DFT results

[r²SCAN-D4//ωB97X-D3(BJ)] removal of one chlorine atom from an isolated MoFCl4 molecule to leave MoFCl3 (remark: not checked against measurements): bond dissociation energy D_0 = 2.37 eV